{"formula": "HfZrV2S3Se5", "case": "sheet", "xc": "LDA", "remark": "doubtful: it includes the strain energy of another functional's geometry", "mixing enthalpy ΔH_mix with respect to Hf2V2S3Se5 and Zr2V2S3Se5 in the same 2D structure [meV atom⁻¹]": 0.092}